| crystal | space group | functional | heat of formation [eV/atom] |
|---|---|---|---|
| SrZrNi2As2 | No. 194 | r²SCAN | -0.9 |
| K3PaSe8 | No. 121 | r2SCAN+rVV10 | -1.1 |
| Na2Fe2Br7 | No. 1 | r2SCAN+U+rVV10 | -1.0 |
| Nb3Mo2Mn | No. 65 | r²SCAN | 0.0 |
| Ti4CuGe3 | No. 140 | r²SCAN | -0.6 |
| La2RhCuAs2O2 | No. 115 | r²SCAN | -2.0 |
| SnBi2As3 | No. 139 | r2SCAN+rVV10 | 0.0 |
| Rb2CoO4 | Pnma | r2SCAN+U | -1.1 |
| Ti2VCoIr2Al2 | No. 115 | r²SCAN | -0.9 |
| Ca2Ir2Si | No. 15 | r²SCAN | -0.8 |
| K2Hf(IO3)6 | No. 148 | r²SCAN | -1.0 |
| BaSr5Ag | No. 11 | r²SCAN | 0.0 |
| Sr3Ag9Ga2 | No. 71 | r²SCAN | -0.2 |
| CaLaPt4In2 | No. 187 | r²SCAN | -0.9 |
| Mg14FeCrO16 | No. 47 | r2SCAN+U | -2.8 |
| Rb3Ag2F6 | I4/mmm | r²SCAN | -2.2 |